GdCe2Rb5S8 (C2/m) (element: Gd) was studied in r2SCAN+rVV10, where its Gd EFG Vzz equals 8.33 10²¹ V/m², its field-gradient asymmetry (Vxx − Vyy)/Vzz at the Gd nucleus equals 0.18, its quadrupole coupling of ¹⁵⁵Gd equals 256.0 MHz and its quadrupole resonance frequency of ¹⁵⁵Gd equals 128.7 MHz. Within r²SCAN, the Mn2BaAsN (112) surface (Cmcm) (remark: on (112), with the saddle 0.08 eV below the gas) is found to have a r2SCAN E_act for surface dissociation of NH3 (gas-phase initial state) of 0.00 eV.